First-principles data

| crystal | symmetry | system | functional | remark | result |
|---|---|---|---|---|---|
| trigonal In4P2AsSb | P3m1, no. 156 | (11-20) facet, 10.7 Å slab | hybrid DFT (HSE06) | doubtful: it includes the strain energy of another functional's geometry | specific surface energy 0.4 J m⁻² |
| monoclinic Cd2OS | Cm, no. 8 | (010) facet, 3.9 Å slab | r2SCAN+D3(BJ) | - | IP 6.3 eV |
| tetragonal Sc2RhPd | P4/mmm, no. 123 | - | MACE-MPA-0 (machine-learned potential) | - | elastic stiffness c44 45.98 GPa; Poisson's ratio (Voigt–Reuss–Hill average) 0.340; v_L (polycrystal) 4.921 km/s; transverse elastic wave velocity in the polycrystal 2.422 km/s; elastic-constant Debye temperature T_D 312.2 K |
| CaAu3Al7 | R-3c | - | SG4 | - | electronic DOS in a window of about ±0.4 eV centered on the Fermi energy 0.343 states/eV per atom |
| TiCoAgAl | P4mm | (110) surface, 16.1 Å film | hybrid DFT (HSE06) | - | vacuum work function 4.1 eV |
| monoclinic CaSc2Zn9 | C2/m, no. 12 | (100) facet, 12.8 Å slab | SG4 | doubtful: it includes the strain energy of another functional's geometry | specific surface energy 1.4 J m⁻² |
| orthorhombic Mo3RuIrPt | Amm2, no. 38 | neutral Ru-site vacancy (V_Ru) (site 2 of 2), 36-atom supercell, elemental reference states | DFT-PBEsol | - | defect formation energy 3.3 eV |
| trigonal Ba3RuCu2O9 | P-3m1, no. 164 | neutral Cu-site vacancy (V_Cu), supercell size: 30 atoms | WC | doubtful | near-E_F spin polarization 18.43 %; total spin magnetic moment of the cell 1.812 μ_B |
| tetragonal Ag2Cu3 | I4/mmm, no. 139 | - | DFT (r2SCAN) | - | heat of formation 0.1 eV atom⁻¹ |
| tetragonal BaCrNiAs2 | I-4m2, no. 119 | neutral Ba-site vacancy (V_Ba), supercell size: 25 atoms | OFR2 | - | electronic DOS in a window of about ±0.4 eV centered on the Fermi energy 0.395 states/eV per atom; near-E_F spin polarization 50.84 %; total spin magnetic moment of the cell 8.002 μ_B; highest spin magnetic moment among all atomic sites 2.330 μ_B |
| MgSc4PdCu2 | R-3m | (11-20) surface, 7.0 Å film | HSE12s | doubtful: it includes the strain energy of another functional's geometry | specific surface energy 1.3 J m⁻² |
| Ce4Cu4O4TeS3 | I4mm | - | SevenNet-0 (machine-learned potential) | - | heat of formation -1.9 eV atom⁻¹ |
| MgTe | R-3m | Cd substituting for Mg, 1 in 14 | DFT (LDA) | doubtful: it includes the strain energy of another functional's geometry | substitution energy 1.0 eV |
| trigonal BaAl2Ti2O8 | P-3, no. 147 | (10-11) facet, 12.3 Å slab | HSEsol+SOC | - | EA 1.8 eV |
| CoNi2 | - | (001)-cut slab, slab thickness ca. 12 Å, Miller indices {111} in the underlying cubic lattice, Pt substitution at the outermost Ni positions | TASK | - | vacuum work function 5.1 eV |
| tetragonal Ba5Mg4Ga | P4/mmm, no. 123 | (101) facet, 8.1 Å slab | HSEsol+SOC | - | computed energy gap 0.0 eV |